{"formula": "iridium thermal ALD on the Ir(100) surface by alternating Ir(CH2CHCH2)3 and H2O pulses", "case": "doses: 10 Pa for 2 s then 100 Pa for 10 s, with 5 s purges", "xc": "a mean-field microkinetic model on rev-vdW-DF2 (worse than guessing on published processes)", "remark": "this model missed its lab check; the model has no sink for the precursor's carbon, so any that stays limits growth; self-limited growth", "net Ir growth per cycle (200 °C) [atoms/nm²]": 1.2, "net Ir growth per cycle (300 °C) [atoms/nm²]": 1.2, "net Ir growth per cycle (400 °C) [atoms/nm²]": 1.1}